First-principles data

## AlCd$_2$AgTe$_4$ [I$\bar{4}$2m], +1.5% biaxial strain in the (001) plane
PBEsol results
cell volume per atom: 32.2 Å³ per atom

## Ba$_4$PI$_4$Br [C2/m], -0.8% biaxial strain in the (100) plane
vdW-DF-cx results
calculated bandgap energy: 1.88 eV